| Compound | System | Functional | Remark | Result |
|---|---|---|---|---|
| ligand-dissociation step Ir(cyclo[CCHCHCHCH])(CH<sub>2</sub>CHCHCH<sub>2</sub>)* ⟶ Ir(CH<sub>2</sub>CHCHCH<sub>2</sub>)* + cyclo[CCHCHCHCH]* at the Ir(100) surface | - | r2SCAN+rVV10//rev-vdW-DF2 | the same calculation in rev-vdW-DF2 missed its lab check; an adsorbate's ring lies on the surface, and has nearly left its metal | forward activation barrier from the adsorbed reactant 0.78 eV |
| reaction Rh(MeCp)(chd)* → Rh(MeCp)* + chd* on Rh(211) precovered with 7.9 O per nm² | 1.78 nm² cell, chd: 1,3-cyclohexadiene | r2SCAN+rVV10//rev-vdW-DF2 | the same calculation in rev-vdW-DF2 missed its lab check on clean surfaces' barriers; the layer rearranges into a higher form than its reference, and a lower one may exist; an adsorbate's ring lies on the surface, and has nearly left its metal; the barrier may be too high, as the path starts above the reactants' lowest state; the surface itself rearranges; the slab's lower magnetic state isn't used | forward activation barrier from the adsorbed reactant 0.72 eV |
| the reaction Ru(cymene)(chd)* → Ru(cyclo[CH2CHCHCHCHCH])(cymene)* + H* on Ru(0001) precovered with 5.7 CO per nm² | 1.59 nm² cell, chd: 1,3-cyclohexadiene, cymene: p-cymene | optB88-vdW//rev-vdW-DF2 | the same calculation in rev-vdW-DF2 missed its lab check on clean surfaces' barriers | forward activation barrier from the adsorbed reactant 0.76 eV; ΔE<sub>TS</sub> relative to the clean surface (gas-phase reference for both) -0.28 eV |
| dissociation of Mo(acac)2* into Mo(CH<sub>3</sub>C(O)CHC(CH<sub>2</sub>)O)(acac)* and H* on the Mo(111) surface | acac: acetylacetonate | rev-vdW-DF2 | this method missed its lab check | forward activation barrier from the adsorbed reactant 0.75 eV |